Task: estimate the DFT-r2SCAN result for Nb₃IrN (Cmcm).
Answer: unscreened Drude plasma frequency ħω_p 3.62 eV, smallest principal value of unscreened ħω_p 3.27 eV, lowest bulk plasmon energy 15.35 eV, Q_LSP (−ε′/ε″) at 633 nm 0.00, solar absorptance of an opaque sample 38 % and daylight transmittance of a 10 nm film 17 %

Task: estimate the DFT-r2SCAN result for Na2SnGeO5 (P4/nmm).
Answer: mean Bader atomic volume of sodium 8.2 Å^3, mean Bader atomic volume of tin 12.0 Å^3, mean Bader atomic volume of germanium 7.7 Å^3 and mean Bader atomic volume of oxygen 16.3 Å^3

Q: What does r²SCAN+rVV10 give for CsRbLi₄As₂ (Pmm2)?
A: The energy above the convex hull is 4 meV/atom, the cohesive energy (E_coh) is 2.49 eV per atom and the calculated density is 3.21 g/cm^3.

Task: estimate the DFT-r2SCAN result for ScNiRhIn (F4̄3m).
Answer: mean Bader atomic volume of scandium 10.1 Å^3, mean Bader atomic volume of nickel 15.6 Å^3, mean Bader atomic volume of rhodium 20.7 Å^3 and mean Bader atomic volume of indium 17.1 Å^3

Task: estimate the DFT-r2SCAN result for HfAu₄ (I4/m).
Answer: DOS at E_F 0.23 per eV per atom

Task: estimate the DFT-r2SCAN result for DyNiSb (F-43m).
Answer: G-modulus 63.3 GPa, Young's modulus (Y) 157 GPa, Poisson ratio 0.24, calculated density 9.07 g/cm^3, bulk modulus −V(∂P/∂V) 101 GPa and A_U 0.24

Task: estimate the DFT-r2SCAN result for Ba2Pd5Sn3 (Ibam).
Answer: V_zz at the Ba nucleus -1.96 ×10²¹ V/m², EFG asymmetry parameter η at the Ba site 0.31, absolute value of the nuclear quadrupole coupling constant of barium 11.2 MHz and maximum barium nuclear quadrupole resonance (NQR) frequency 5.69 MHz

Q: What does r²SCAN+U give for RbFeCl3 (C2/c)?
A: The net magnetic moment μ is 0.00 Bohr magnetons per atom.

Task: estimate the DFT-r2SCAN result for MnRh₃Al₄ (Pmmm).
Answer: nearest-neighbour Rh–Al distance 2.56 angstrom and nearest-neighbour Mn–Al distance 2.59 angstrom

Q: What does DFT-r2SCAN give for La₂Au₆Al (P3̄m1)?
A: The G-modulus is 24.0 GPa, the Young's modulus (Y) is 66.7 GPa, the Poisson ratio is 0.39, the calculated density is 12.7 g/cm^3, the bulk modulus −V(∂P/∂V) is 98.2 GPa and the A_U is 0.61.

Q: What does r²SCAN+U give for LiAc3V2O9 (C2)?
A: The absolute value of the nuclear quadrupole coupling constant of vanadium is 6.17 MHz and the maximum vanadium nuclear quadrupole resonance (NQR) frequency is 1.31 MHz.

Task: estimate the DFT-r2SCAN result for Y₂FeRhGa₄ (Amm2).
Answer: mean Bader charge on yttrium atoms 1.65 e, mean Bader charge on iron atoms -0.36 e, mean Bader charge on rhodium atoms -1.23 e and mean Bader charge on gallium atoms -0.43 e

Q: What does r²SCAN shifted to the HSE06 gap give for Ag₂MoO₅ (C2/c)?
A: The RI (long-wavelength limit) is 3.23, the electronic dielectric constant is 10.4, the n(589 nm) is 2.52, the birefringence Δn at long wavelengths is 1.569, the birefringence at 589 nm is 1.598 and the E_onset (direct absorption, α = 1/μm) is 1.01 eV.

Task: estimate the DFT-r2SCAN result for HfIr₃Zn₂ (Cmmm).
Answer: formation energy -0.62 eV per atom

Q: What does r²SCAN+rVV10 shifted to the HSE06 gap give for YSbSe₃ (P2₁/m)?
A: The refractive index at 589 nm nearly normal to the ab plane is 3.20, the refractive index n at 7° from [100] (λ = 589 nm) is 3.45 and the b-axis refractive index at 589 nm is 3.86.

Task: estimate the DFT-r2SCAN result for YPtGa₂Al₄ (P4/mmm) (remark: metallic, and in good metals electrons carry most of the heat).
Answer: Pugh's ratio B/G 1.88, longitudinal sound velocity 5.42 km s⁻¹, v_t 3.03 km s⁻¹, average sound speed v_avg 3.37 km s⁻¹, T_D 381 K and κ_ph,min 0.92 W m-1 K-1

Task: estimate the DFT-r2SCAN result for MgGa₂Sn (P4/mmm).
Answer: optical dielectric constant (real part, 633 nm) -39 and absorptive part ε_2 of the complex permittivity for 633 nm light 20

Q: What does DFT-r2SCAN give for Ti₃Zn₂Al₂ (Cmmm)?
A: The maximum ρλ over the transport axes is 55.9 ×10⁻¹⁶ Ω m².

Q: What does DFT-HSE06 give for LiCaMoF6 (P42nm)?
A: The calculated smallest valence-to-conduction band separation at the same k-point is 5.10 eV.

Task: estimate the DFT-r2SCAN result for Mg₂Pd₈In (C2/m).
Answer: formation energy -0.50 eV per atom

Task: estimate the DFT-r2SCAN result for Ag₆VF₁₂ (R3̄).
Answer: bulk modulus B 46 GPa

Task: estimate the DFT-r2SCAN result for ZrMnPt2 (I4/mmm).
Answer: volume-normalised absorption cross-section of a small spherical particle in water over 400–700 nm 14 μm²/μm³ and volume-normalised absorption cross-section of a small spherical particle in water over 700–1350 nm 3.3 μm²/μm³

Q: What does DFT-r2SCAN give for Ca₄BiAsO (I4mm)?
A: The m_e* in the ab plane is 0.22 m_0 and the electron effective mass along [001] is 1.2 m_0.

Q: What does DFT-r2SCAN give for TiIrPtZn (F4̄3m)?
A: The mean Bader atomic volume of titanium is 8.7 Å^3, the mean Bader atomic volume of iridium is 19.8 Å^3, the mean Bader atomic volume of platinum is 19.3 Å^3 and the mean Bader atomic volume of zinc is 10.3 Å^3.